First-principles data

crystal, symmetry, functional, remark, enthalpy of mixing ΔH_mix from the Pmmm end members PtHg4Cu3 and PtAg4Cu3 [meV per atom]
PtAg2Hg2Cu3, Pmmm, DFT-LDA, doubtful: it includes the strain energy of another functional's geometry, -26.80
PtAgHg3Cu3, Pmmm, r2SCAN-L, doubtful: it includes the strain energy of another functional's geometry, -9.798